DFT results

Crystal	Symmetry	System	Functional	Result
ZrAg4	I4/m	(110) surface, 18.5 Å film	DFT (PBEsol)	density of states within about 0.2 eV of the Fermi level 0.359 states/eV per atom
Hf2TaRu	P4/mmm	-	HSE12s	density of states within about 0.4 eV of the Fermi level 0.711 states/eV per atom
BaIrRh2In4	R-3m	-	PET-OMat-S (machine-learned potential)	shear modulus (Hill average) 35.12 GPa; Young's modulus (Hill average) 89.11 GPa; elastic constant C11 144.1 GPa; elastic constant C12 57.16 GPa; elastic constant C13 32.38 GPa; elastic constant C33 79.79 GPa
FeCo5Pd2(11-20)	P3m1	6.4 Å film	r2SCAN meta-GGA	work function 4.44 eV